Simulation summary

TASK on r2SCAN geometries predicts that I-doped ZnSe (F-43m, 6.9×10²⁰ cm⁻³, 3.12% of Se sites substituted) (periodic array of neutral dopants, at the undoped r2SCAN lattice, no spin-orbit coupling) (remark: the same calculation in HSE06 missed its lab check; the sampled k-points may miss some valleys) has an EF − EV of 3.829 eV, an absorption-edge blueshift of 1.138 eV, a conduction-electron optical mass m_opt of 0.413 mₑ and an unscreened Drude plasma energy of 1.51 eV.

PBEsol at r2SCAN's lattice gives a pair made of an interstitial H atom and F replacing O (H_{i}–F_{O}) in wurtzite beryllia (charge -2, Cs symmetry, local vibrational mode: the 2nd highest of 3) a harmonic wavenumber for a supercell of 104 lattice sites with single-k-point sampling of 1864 cm-1.